Y3MnFeSb3O14 in R-3m
functional: PET-OMat-S (machine-learned potential)
remark: without LO-TO splitting
top optical phonon: 760 cm⁻¹